According to DFT-PBEsol, FeAg in P4/mmm has a computed electronic band gap of 0.0 eV.